Computed values

In$_{5}$Ga$_{3}$Te$_{8}$ in I4/mmm, #139, neutral antisite indium on the tellurium sublattice (InTe) (next to 1 Ga and 5 In), relative to the pure elements, supercell of 32 atoms by r2SCAN meta-GGA => formation energy E$_{f}$ 0.95 eV
Ba2CuGa7 in C222, Al substituting for Ga (site 1 of 5), 1 in 21 by r2SCAN meta-GGA (remark: doubtful) => electronic DOS in a window of about ±0.4 eV centered on the Fermi energy 0.332 states/eV per atom
Cu$_{2}$ZrTe$_{3}$ in C2/m, #12, (001) slab, 21.4 Å thick film by DFT-LDA => work function φ 4.47 eV
MnSn4Te5 in I4, (110) surface, 13.8 Å film by r2SCAN+rVV10 (remark: not the ground state; doubtful: it includes the strain energy of another functional's geometry) => surface energy 0.37 J/m²
InPd2SnBi in C2/m by r2SCAN meta-GGA => volume per atom 22.6 Å^3/atom
PbAl$_{2}$S$_{4}$ in P4/nbm, #125 by r2SCAN meta-GGA => E$_{form}$ -1.13 eV per atom
Ti$_{3}$WAl$_{2}$C$_{2}$ in P3m1, #156, zirconium incorporated on the titanium sublattice (ZrTi) (site 2 of 3), 1 in every 12 substituted by BEEF-vdW => electronic DOS in a window of about ±0.4 eV centered on the Fermi energy 0.400 states/eV per atom
MgZr$_{4}$N$_{5}$ in I4/m, #87, hydrogen incorporated on the nitrogen sublattice (HN) (next to 2 Mg and 4 Zr), 1 in every 15 substituted by r2SCAN meta-GGA => lattice parameter along the a axis 7.198 angstrom, unit cell dimension c 4.556 angstrom, mean dopant–neighbour distance over the 6 closest atoms 2.388 angstrom, relative change in volume per atom 0.394 %